{"formula": "orthorhombic ordered In₀.₂₅Al₀.₇₅As", "sg": "I2₁2₁2₁", "case": "neutral As on the In site, relative to the pure elements, supercell of 32 atoms", "xc": "GGA-PBEsol", "formation energy [eV]": 1.64}
{"formula": "rhombohedral PtAgBi₂O₆", "sg": "R3", "case": "neutral O vacancy defect (3-fold site), relative to the pure elements, supercell of 30 atoms", "xc": "r2SCAN meta-GGA", "remark": "doubtful: it includes the strain energy of another functional's geometry", "formation energy [eV]": 1.64}
{"formula": "monoclinic CdHgZn₂S₄", "sg": "Pm", "case": "neutral S vacancy defect (next to 1 Cd, 2 Hg and 1 Zn), relative to the pure elements, supercell of 32 atoms", "xc": "r2SCAN meta-GGA", "formation energy [eV]": 1.20}
{"formula": "tetragonal IrPdNi₂Si₂", "sg": "P4mm", "case": "neutral Pd on the Si site (next to 1 Ir, 4 Ni and 4 Pd), relative to the pure elements, supercell of 24 atoms", "xc": "PET-OMat-S (machine-learned potential)", "formation energy [eV]": 3.48}
{"formula": "RbBe4As3", "sg": "P4/mmm", "case": "neutral Be interstitial, 64-atom cell, from the pure elements", "xc": "r2SCAN+D3(BJ)-ATM", "remark": "doubtful", "formation energy [eV]": 3.65}
{"formula": "orthorhombic AgCo₂GaF₈", "sg": "Cmmm", "case": "neutral Co vacancy defect, relative to the pure elements, supercell of 24 atoms", "xc": "GGA-PBEsol", "remark": "not the ground state", "formation energy [eV]": 0.57}
{"formula": "tetragonal Ca₂Pt₄NiGe₃", "sg": "P4̄m2", "case": "neutral Ca vacancy defect, relative to the pure elements, supercell of 30 atoms", "xc": "r2SCAN+SOC", "remark": "doubtful: it includes the strain energy of another functional's geometry", "formation energy [eV]": 3.56}
{"formula": "rhombohedral Nb₆C₃N", "sg": "R3", "case": "neutral C vacancy defect (site 2 of 3), relative to the pure elements, supercell of 40 atoms", "xc": "HSE06 hybrid DFT", "remark": "doubtful: it includes the strain energy of another functional's geometry", "formation energy [eV]": 1.54}
{"formula": "tetragonal SrMgPd₂Ga", "sg": "I4̄m2", "case": "neutral Sr self-interstitial, relative to the pure elements, supercell of 25 atoms", "xc": "PET-OMAD-S (machine-learned potential)", "formation energy [eV]": 2.59}
{"formula": "rhombohedral Al₃B₂N₅", "sg": "R3m", "case": "neutral Al vacancy defect (site 2 of 3), relative to the pure elements, supercell of 40 atoms", "xc": "PET-OMat-S (machine-learned potential)", "formation energy [eV]": 8.01}
{"formula": "rhombohedral ZnBi₂MnO₆", "sg": "R3", "case": "neutral H interstitial defect, relative to the pure elements, supercell of 30 atoms", "xc": "GAM", "remark": "doubtful: it includes the strain energy of another functional's geometry", "formation energy [eV]": 0.08}
{"formula": "triclinic In₂AlBSb₄", "sg": "P1", "case": "neutral In on the Al site, relative to the pure elements, supercell of 32 atoms", "xc": "GGA-PBEsol", "formation energy [eV]": -0.02}
{"formula": "monoclinic In₂Ga₄As₅Sb", "sg": "C2", "case": "neutral As self-interstitial, relative to the pure elements, supercell of 24 atoms", "xc": "PET-MAD-S 1.6 (machine-learned potential)", "formation energy [eV]": 2.62}
{"formula": "InGa6Sb7", "sg": "P1", "case": "neutral Ga vacancy (site 1 of 6), 28-atom cell, from the pure elements", "xc": "PET-OMat-S (machine-learned potential)", "formation energy [eV]": 1.86}
{"formula": "tetragonal TiCo₂Al₅", "sg": "I4/mmm", "case": "neutral Co on the Al site (12-fold site), relative to the pure elements, supercell of 32 atoms", "xc": "GGA-PBEsol", "formation energy [eV]": 0.87}
{"formula": "In3GaAl3As7", "sg": "Imm2", "case": "neutral Al vacancy (site 3 of 3), 28-atom cell, from the pure elements", "xc": "optB88-vdW", "remark": "doubtful: it includes the strain energy of another functional's geometry", "formation energy [eV]": 3.26}